First-principles data

With PET-MAD-S 1.6 (machine-learned potential), we obtain for CsAgF2 (P4/mmm) a lowest zone-center optical phonon frequency (negative if imaginary) of -181.6 cm-1.

Calculations on BiSb3Se2Te4 (Pm) with PET-MAD-S 1.6+D3(BJ) (machine-learned potential) yield a lowest zone-center optical phonon frequency (negative if imaginary) of 41.03 cm-1.

Calculations on ZnAuGe2 (Pmn21) with PET-OMAD-S (machine-learned potential) (remark: doubtful: it relaxed to a cell whose proportions differ from the given one's by over 8%) yield a lowest zone-center optical phonon frequency (negative if imaginary) of 26.75 cm-1.

Calculations on TlGaPAs (Pmm2) with MACE-MPA-0 (machine-learned potential) yield a lowest zone-center optical phonon frequency (negative if imaginary) of 47.68 cm-1.

With GGA-PBEsol, we obtain for TiWAs2 (Imm2) a lowest zone-center optical phonon frequency (negative if imaginary) of 139.7 cm-1.

With GGA-PBEsol, we obtain for NaCuSe (P4/nmm) (+2% uniaxial strain along [110]) a lowest zone-center optical phonon frequency (negative if imaginary) of 45.25 cm-1.

Calculations on ScCu2InO4 (C2/m) with GGA-PBEsol yield a lowest zone-center optical phonon frequency (negative if imaginary) of 59.94 cm-1.

With MACE-MPA-0 (machine-learned potential), we obtain for ScIn3O6 (Cm) a lowest zone-center optical phonon frequency (negative if imaginary) of 59.77 cm-1.